First-principles data

Calculations on electron carriers in IrSbAs (space group P21/c) with r2SCAN+SOC (remark: The undoped crystal's own electrons and holes change the coefficient by 10 μV/K or more up to 10¹⁹ per cm³ at 900 K, and the second set's often at heavier doping and lower temperature too. Those values hang on the gap, and on giving electrons and holes the same relaxation time. r2SCAN usually makes a gap too narrow. HSE06 gives these bands a gap of 1.22 eV) yield a thermoelectric power (TEP) at 300 K with doping of 1e+18 per cubic centimetre of -429 uV/K, a thermoelectric power (TEP) at 300 K with doping of 1e+19 per cubic centimetre of -250 uV/K, a thermoelectric power (TEP) at 300 K with doping of 1e+20 per cubic centimetre of -161 uV/K and a thermoelectric power (TEP) at 300 K with doping of 1e+21 per cubic centimetre of -103 uV/K.
With r2SCAN, we obtain for Ca3HfZr2N6 (space group C2/m) (T = 600 K) a lattice heat conductivity of 4.2 W/mK, a lattice contribution to thermal conductivity in the isotopically pure limit of 4.2 W/mK, a lattice contribution to the thermal conductivity with 100 nm grains of 3.4 W/mK, a lattice component of thermal diffusivity of 1.4 mm²/s, an isochoric heat capacity per unit volume of 2.95 MJ/(m³ K) and an anharmonic phonon linewidth as a percentage of phonon frequency (weighted by heat capacity) of 5.4.
Calculations on holes in BaC2 (space group C2/c) with r2SCAN+SOC yield a largest ratio of power factor to scattering time at 300 K of 21 ×10¹⁰ W/(m K² s), a largest ratio of power factor to scattering time at 600 K of 33 ×10¹⁰ W/(m K² s) and a largest ratio of power factor to scattering time at 900 K of 35 ×10¹⁰ W/(m K² s).
Calculations on holes in Cu2WS4 (space group P-42m) with HSE06+SOC yield a largest ratio of power factor to scattering time at 300 K of 18 ×10¹⁰ W/(m K² s), a largest ratio of power factor to scattering time at 600 K of 43 ×10¹⁰ W/(m K² s) and a largest ratio of power factor to scattering time at 900 K of 61 ×10¹⁰ W/(m K² s).
With r2SCAN, we obtain for Sr2CoScPO3 (space group P4/nmm) a √⟨u_c²⟩ of P at 298 K of 0.082 Å, an rms thermal displacement of P atoms normal to the c axis at 298 K of 0.072 Å, a √⟨u_c²⟩ of O at 298 K of 0.114 Å and an rms thermal displacement of O atoms normal to the c axis at 298 K of 0.113 Å.
With r2SCAN+U, we obtain for MgFeF5 (space group P21/c) (remark: without LO-TO splitting) a highest-frequency Γ mode without LO–TO splitting of 663 cm^-1.
Calculations on NH4GaF4 (space group I4/mcm) with r2SCAN+rVV10 (remark: has imaginary modes) yield a largest imaginary phonon frequency of -449 cm^-1, a highest lattice vibrational frequency of 3498 cm^-1 and a highest long-wavelength LO phonon frequency ωLO of 3498 cm^-1.
With r2SCAN+U+rVV10, we obtain for VOCl (space group Pmmn) (T = 300 K) a κL along a in a single 100 nm grain of 14 W/mK, a κL along b in a single 100 nm grain of 12 W/mK and a κL ∥ c (within one 100 nm grain) of 0.74 W/mK.